Simulation summary

triclinic Ba2La2Ga9Al3Th2N18 (P1, No. 1) | PBEsol | density 6.61 g/cm3
KSn2Br5 (I4/mcm) | r²SCAN+rVV10 | density 4.56 g/cm3 | formation energy ΔEcp relative to the most competing phases -15 meV atom⁻¹ | cohesive energy 3.05 eV per atom
tetragonal Re4Al3 (I4/mmm, No. 139) | r2SCAN | density 13.87 g/cm3 | formation energy ΔEcp relative to the most competing phases 12 meV atom⁻¹ | cohesive energy 6.17 eV per atom | electronic DOS g(EF) 0.30 per eV per atom
SmNiO3 (R-3c) | r2SCAN | density 7.98 g/cm3 | formation energy ΔEcp relative to the most competing phases 14 meV atom⁻¹ | electronic DOS g(EF) 0.11 per eV per atom
monoclinic Sr3Nb4O8Te (P21/m, No. 11) | PBEsol | density 6.03 g/cm3 | formation energy ΔEcp relative to the most competing phases 28 meV atom⁻¹
trigonal Zn3GaAl4 (P3m1, No. 156) | r2SCAN | density 5.00 g/cm3 | formation energy ΔEcp relative to the most competing phases 39 meV atom⁻¹ | cohesive energy 2.66 eV per atom | electronic DOS g(EF) 0.30 per eV per atom
rhombohedral Tl3MoF6 (R-3, No. 148) | r²SCAN+U | density 7.12 g/cm3 | formation energy ΔEcp relative to the most competing phases -7 meV atom⁻¹
Pr22ThOs7Tl4 (P63mc) | r2SCAN | density 9.09 g/cm3 | formation energy ΔEcp relative to the most competing phases 24 meV atom⁻¹ | electronic DOS g(EF) 0.89 per eV per atom